Simulation summary

[DFT-PBEsol] O1 Si3 Ti5 in #193, substitutional zirconium impurity at the titanium site (8-fold site), 5% Zr doping: near-Fermi-level density of states (DOS, window half-width ≈ 0.4 eV) = 0.547 states/eV per atom
[DFT-HSE06] As3 Ca6 O2 in #69, substitutional antimony impurity at the arsenic site (8-fold site), 1 in every 9 substituted: near-Fermi-level density of states (DOS, window half-width ≈ 0.4 eV) = 0.447 states/eV per atom
[HSEsol] Ir1 P1 Ti1 in #62: near-Fermi-level density of states (DOS, window half-width ≈ 0.4 eV) = 0.194 states/eV per atom
[r2SCAN+SOC] beta-MoGe2 in I4/mmm, Ta substituting for Ge, 1 in 18: near-Fermi-level density of states (DOS, window half-width ≈ 0.4 eV) = 0.252 states/eV per atom